{"compound": "monoclinic Nb2TeSeS2", "space_group": "Pm, No. 6", "method": "rVV10", "average bond length from Se to its 3 closest atoms [Å]": 2.614, "average bond length from Te to its 3 closest atoms [Å]": 2.845}
{"compound": "monoclinic Ti2ZrMoSe3S5", "space_group": "Cm, No. 8", "method": "r²SCAN+rVV10", "average bond length from Se to its 3 closest atoms [Å]": 2.572, "average bond length from S to its 3 closest atoms [Å]": 2.475}
{"compound": "InGa5TeSe2S3", "space_group": "Cm", "method": "r²SCAN+D3(BJ)", "average bond length from Se to its 3 closest atoms [Å]": 2.513, "average bond length from S to its 3 closest atoms [Å]": 2.361}
{"compound": "BiSbSSe2", "space_group": "Cm", "method": "rev-vdW-DF2", "average bond length from Se to its 3 closest atoms [Å]": 2.927}
{"compound": "monoclinic WMoSTeSe2", "space_group": "Cm, No. 8", "method": "HSE06+D3", "average bond length from Se to its 3 closest atoms [Å]": 2.514, "average bond length from Te to its 3 closest atoms [Å]": 2.685}
{"compound": "monoclinic TiMo2NbTe3Se5", "space_group": "Pm, No. 6", "method": "r²SCAN+rVV10", "average bond length from Se to its 3 closest atoms [Å]": 2.552, "average bond length from Te to its 3 closest atoms [Å]": 2.774}
{"compound": "monoclinic Ga8Te5SeS2", "space_group": "Pm, No. 6", "method": "r²SCAN+D3(BJ)", "average bond length from Se to its 3 closest atoms [Å]": 2.481, "average bond length from S to its 3 closest atoms [Å]": 2.393}
{"compound": "As9SeS5", "space_group": "Cm", "method": "rev-vdW-DF2", "average bond length from Se to its 3 closest atoms [Å]": 2.727, "average bond length from S to its 3 closest atoms [Å]": 2.591}
{"compound": "Bi3GaS3Se3", "space_group": "Pm", "method": "r²SCAN+rVV10", "average bond length from Se to its 3 closest atoms [Å]": 2.788}
{"compound": "monoclinic Sn3Ge3SeS3Te2", "space_group": "Cm, No. 8", "method": "DFT (PBEsol)", "average bond length from Se to its 3 closest atoms [Å]": 2.679, "average bond length from S to its 3 closest atoms [Å]": 2.716}
{"compound": "monoclinic Sb2AsSe2", "space_group": "C2/m, No. 12", "method": "r²SCAN+D3(BJ)", "average bond length from Se to its 3 closest atoms [Å]": 2.790}
{"compound": "monoclinic Y3In3Se5S", "space_group": "Cm, No. 8", "method": "DFT (PBEsol)", "average bond length from Se to its 3 closest atoms [Å]": 2.851, "average bond length from S to its 3 closest atoms [Å]": 2.691}
{"compound": "Ti2MnSe3S3", "space_group": "Cm", "method": "r²SCAN+rVV10", "average bond length from Se to its 3 closest atoms [Å]": 2.527, "average bond length from S to its 3 closest atoms [Å]": 2.397}
{"compound": "monoclinic Sc4SeS3Te2", "space_group": "Cm, No. 8", "method": "r²SCAN+rVV10", "average bond length from Se to its 3 closest atoms [Å]": 2.801, "average bond length from S to its 3 closest atoms [Å]": 2.584}
{"compound": "monoclinic In4Sb4Se3S", "space_group": "Cm, No. 8", "method": "HSE06+D3", "average bond length from Se to its 3 closest atoms [Å]": 2.641, "average bond length from S to its 3 closest atoms [Å]": 2.531}
{"compound": "monoclinic Ag2Sb2Se5S", "space_group": "Cm, No. 8", "method": "r2SCAN meta-GGA", "average bond length from Se to its 3 closest atoms [Å]": 2.669, "average bond length from S to its 3 closest atoms [Å]": 2.650}
{"compound": "monoclinic Pt3S3TeSe2", "space_group": "Cm, No. 8", "method": "r²SCAN+D3(BJ)", "average bond length from Se to its 3 closest atoms [Å]": 2.521, "average bond length from Te to its 3 closest atoms [Å]": 2.625}
{"compound": "monoclinic Sn4Ge6S2Te5Se3", "space_group": "Pm, No. 6", "method": "DFT (PBEsol)", "average bond length from Se to its 3 closest atoms [Å]": 2.729, "average bond length from Te to its 3 closest atoms [Å]": 2.866}
{"compound": "monoclinic Hf2PtS2TeSe3", "space_group": "Cm, No. 8", "method": "r²SCAN+D3(BJ)", "average bond length from Se to its 3 closest atoms [Å]": 2.604, "average bond length from Te to its 3 closest atoms [Å]": 2.888}
{"compound": "monoclinic In2Cu2Hf2SeS5", "space_group": "Pm, No. 6", "method": "r2SCAN meta-GGA", "average bond length from Se to its 3 closest atoms [Å]": 2.720, "average bond length from S to its 3 closest atoms [Å]": 2.448}
{"compound": "monoclinic VHf2Se2S4", "space_group": "C2/m, No. 12", "method": "r²SCAN+rVV10", "average bond length from Se to its 3 closest atoms [Å]": 2.622, "average bond length from S to its 3 closest atoms [Å]": 2.488}
{"compound": "SnGeSe2", "space_group": "P21/c", "method": "r²SCAN+rVV10", "average bond length from Se to its 3 closest atoms [Å]": 2.666}
{"compound": "monoclinic Hf2PtS2Te3Se", "space_group": "Cm, No. 8", "method": "r²SCAN+D3(BJ)", "average bond length from Se to its 3 closest atoms [Å]": 2.592, "average bond length from Te to its 3 closest atoms [Å]": 2.840}
{"compound": "monoclinic SnPt2STe2Se3", "space_group": "Cm, No. 8", "method": "r²SCAN+D3(BJ)", "average bond length from Se to its 3 closest atoms [Å]": 2.619, "average bond length from Te to its 3 closest atoms [Å]": 2.723}
{"compound": "monoclinic Zr2Ti2Se5S3", "space_group": "Cm, No. 8", "method": "r²SCAN+D3(BJ)", "average bond length from Se to its 3 closest atoms [Å]": 2.610, "average bond length from S to its 3 closest atoms [Å]": 2.511}
{"compound": "monoclinic WMo2SSe5", "space_group": "Cm, No. 8", "method": "r²SCAN+rVV10", "average bond length from Se to its 3 closest atoms [Å]": 2.530}
{"compound": "monoclinic Hf6P3Se4S2", "space_group": "C2/m, No. 12", "method": "r²SCAN+D3(BJ)", "average bond length from Se to its 3 closest atoms [Å]": 2.656, "average bond length from S to its 3 closest atoms [Å]": 2.530}
{"compound": "monoclinic ordered TaSe2.25S0.75", "space_group": "Pm, No. 6", "method": "r²SCAN+D3(BJ)", "average bond length from Se to its 3 closest atoms [Å]": 2.645, "average bond length from S to its 3 closest atoms [Å]": 2.538}
{"compound": "VHf2Se4S2", "space_group": "C2/m", "method": "r²SCAN+rVV10", "average bond length from Se to its 3 closest atoms [Å]": 2.621, "average bond length from S to its 3 closest atoms [Å]": 2.485}
{"compound": "monoclinic Zr2Ti2SeS7", "space_group": "Cm, No. 8", "method": "r²SCAN+D3(BJ)", "average bond length from Se to its 3 closest atoms [Å]": 2.606, "average bond length from S to its 3 closest atoms [Å]": 2.494}
{"compound": "TaPt2Se5Te", "space_group": "Cm", "method": "r²SCAN+D3(BJ)", "average bond length from Se to its 3 closest atoms [Å]": 2.572}
{"compound": "triclinic AgAu3Hg4Se3S", "space_group": "P1, No. 1", "method": "DFT (PBEsol)", "average bond length from Se to its 3 closest atoms [Å]": 2.478}